r2SCAN+rVV10 gives cubic-phase TaN (100) surface, bare before adsorption, with 1.3 × 10¹⁴ O atoms/cm² adsorbed (surface unit cell of 0.77 nm²) (remark: a rebuilt layer, which a real surface needn't reach; from a provisional projection; the starting surface has a lower form) a mean ICOHP per O–Ta bond, added O with 1 Ta neighbours of -12.53 eV and a mean oxygen–tantalum bond order (ICOBI) for added oxygen bound to 1 Ta of 1.99.